orthorhombic Ge₂N₂O (space group Cmc2₁), (010) slab, film thickness 8.7 Å by LDA -> ionization potential 6.7 eV
lithium gallium sulfide, (112̄0)-cut slab, film thickness ~8 Å, plane indexed on the ordered lattice, Te replacing the outermost S atoms by PBEsol -> ionization potential 5.8 eV
beta-Ga2O3 (space group C2/m), (100) surface, 6.0 Å film by PBE -> ionization potential 7.0 eV
germanium monoselenide, freestanding sheet by HSE06@PBE -> ionization potential 4.8 eV
beta-Ag2Te (space group P21/c), (010) surface, 6.6 Å film by PBEsol -> ionization potential 4.8 eV
monoclinic ordered InSe₀.₇₅S₀.₂₅ (space group C2/m), freestanding sheet, layer count 1 by revPBE+D3 (remark: doubtful) -> ionization potential 5.8 eV
zincblende Si₀.₅Ge₀.₅ (space group F4̄3m), (110) slab, 3.9 Å film with H-terminated surfaces by HSE06@PBE -> ionization potential 5.4 eV
rhombohedral ordered CdS₀.₂Te₀.₈ (space group R3m), (112̄0) slab, film thickness 4.5 Å by PBE+D3 -> ionization potential 5.4 eV
zincblende boron arsenide, (110) slab, film thickness 15.2 Å by PBEsol -> ionization potential 5.1 eV
monoclinic SnPbSTe (space group Cm), (010) slab, film thickness 4.4 Å by HSE06 -> ionization potential 5.1 eV
CsCdBr3 (space group P63/mmc), (10-10) surface, 6.6 Å film by PBE -> ionization potential 5.8 eV
In2PSb (space group R3m), (11-20) surface, 8.8 Å film by PBEsol -> ionization potential 4.9 eV
trigonal ordered Mg₀.₅Zn₀.₅O (space group P3m1), (112̄0) slab, film thickness 9.9 Å by PBE0@PBE -> ionization potential 7.6 eV
trigonal ordered GaP₀.₅As₀.₅ (space group P3m1), (112̄0) slab, film thickness 7.8 Å by PBEsol+D3(BJ) -> ionization potential 5.3 eV
monoclinic antimony sulfide (space group C2/m), freestanding sheet, 3-layer by SCAN -> ionization potential 6.0 eV
orthorhombic ordered Sn₀.₅Si₀.₅O₂ (space group P2₁2₁2), (010) slab, film thickness 9.8 Å by PBE0@PBE -> ionization potential 8.8 eV
HfSSe, freestanding sheet by PBEsol (remark: doubtful) -> ionization potential 6.6 eV
tetragonal SnSi₂Ge₃ (space group I4̄m2), (100) slab, 4.1 Å film with H-terminated surfaces by PBE -> ionization potential 4.7 eV
alpha-PbO2-type germania, (010) slab, film thickness 8.1 Å by WC -> ionization potential 7.6 eV
HfO2 (space group Pca21), (100) surface, 7.8 Å film by rSCAN -> ionization potential 7.5 eV
InTe (space group P63/mmc), sheet, 2 layers by PBE+D3(BJ) -> ionization potential 5.1 eV
monoclinic InGaAl₂N₄ (space group Cm), (010) slab, film thickness 4.8 Å by PBE0@PBE -> ionization potential 6.5 eV
monoclinic Ga₂Al₃P₂As₃ (space group Cm), (010) slab, film thickness 5.9 Å by SCAN -> ionization potential 5.6 eV
TlI (space group Cmcm), sheet, 2 layers by HSE06@PBE -> ionization potential 5.5 eV [experiment: TlI (Cmcm): ionisation energy 5.6 eV (photoelectric emission)]
orthorhombic SrSnS₃ (space group Pnma), (010) slab, film thickness 3.9 Å by PBE -> ionization potential 6.5 eV
orthorhombic barium zinc oxysulfide (space group Cmcm), (100) slab, film thickness 7.8 Å by revTPSS -> ionization potential 4.5 eV
HfSn₂Se₆, freestanding sheet by LDA -> ionization potential 6.0 eV
NaLaCd4P4 (space group P2/m), (100) surface, 7.0 Å film by PBEsol -> ionization potential 4.3 eV
beta-silicon nitride, (0001) slab, film thickness 7.3 Å by r²SCAN -> ionization potential 6.0 eV
orthorhombic chromium diiodide (space group Cmc2₁), freestanding sheet, 4-layer by r2SCAN+rVV10 (remark: doubtful) -> ionization potential 4.8 eV
monoclinic SnGeSSe (space group Pm), freestanding sheet, 4-layer by rVV10 (remark: doubtful) -> ionization potential 5.1 eV
orthorhombic KAuS (space group Cmcm), (100) slab, film thickness 12.5 Å by PBEsol -> ionization potential 4.5 eV